DFT results

Q: What does hybrid DFT (HSE06) give for a complex of indium replacing hafnium and niobium replacing hafnium in monoclinic hafnia (remark: shallow levels aren't counted)?
A: The upper limit of the stable charge-state range is 1 e and the minimum stable defect charge q is -2 e.

Q: What does hybrid DFT (HSE06) give for La on Zr's site next to N on O's site in monoclinic ZrO2 (space group P21/c) (remark: the host may rearrange around La_Zr–N_O(+6); La_Zr–N_O(+6) may not be converged; shallow levels aren't counted)?
A: The upper limit of the stable charge-state range is 6 e.

Task: estimate the hybrid DFT (HSE06) result for a complex of calcium replacing gallium and fluorine replacing nitrogen in gallium nitride (remark: shallow levels aren't counted).
Answer: upper limit of the stable charge-state range 1 e and minimum stable defect charge q -1 e

Task: estimate the hybrid DFT (HSE06) result for a complex of boron replacing silicon and scandium replacing silicon in 4H-silicon carbide (space group P6<sub>3</sub>mc, no. 186) (remark: shallow levels aren't counted).
Answer: upper limit of the stable charge-state range 0 e and minimum stable defect charge q -2 e

Q: What does hybrid DFT (HSE06) give for a complex of substitutional sulfur and a fluorine interstitial in silicon (remark: shallow levels aren't counted)?
A: The upper limit of the stable charge-state range is 1 e and the minimum stable defect charge q is 0 e.

Q: What does hybrid DFT (HSE06) give for a complex of hafnium replacing silicon and hafnium replacing silicon in quartz (silica) (space group P3<sub>2</sub>21, no. 154) (remark: shallow levels aren't counted)?
A: The upper limit of the stable charge-state range is 1 e and the minimum stable defect charge q is -1 e.